{"formula": "SnGeSi₈C₁₀", "sg": "Pm, no. 6", "xc": "DFT-HSE06", "remark": "doubtful: it includes the strain energy of another functional's geometry", "mixing energy relative to SnSi₄C₅ and GeSi₄C₅ in the R3m structure [meV/atom]": 0.581}